TaV2C2 in C2/c was studied in OFR2, where its average DOS within approximately ±0.2 eV of the Fermi level equals 0.542 states/eV per atom.

Within hybrid DFT (HSE06), Ti3ScN4 in Pm-3m is found to have a cell volume per atom of 9.7 Å^3/atom.

Within TM, Al2PAs in C2/m (remark: doubtful: it includes the strain energy of another functional's geometry) is found to have an E_f of -0.17 eV atom⁻¹.

Within DFT (r2SCAN), Hg4Se3Te in Pmm2 is found to have a theoretical band gap of 0.00 eV.

Within hybrid DFT (HSE06), Pd3NiRu4Si4 in I-42m (remark: doubtful) is found to have a cell volume per atom of 13.6 Å^3/atom.

Within WC, ZnTa2O6 in P42/mnm is found to have a hole conductivity effective mass (directional harmonic mean) of 1.881 mₑ.

CdBe4Te5 in I-4m2 was studied in HISS, where its theoretical min. direct gap equals 2.730 eV, its hole conductivity effective mass (directional harmonic mean) equals 0.336 mₑ, its Voigt–Reuss–Hill shear modulus equals 35.44 GPa, its Young's modulus (Voigt–Reuss–Hill average) equals 88.40 GPa, its elastic stiffness coefficient c11 equals 110.4 GPa and its elastic stiffness coefficient c12 equals 20.44 GPa.

Within MACE-MPA-0 (machine-learned potential), IrLaSiO in P4/nmm is found to have an E_f of -1.93 eV atom⁻¹.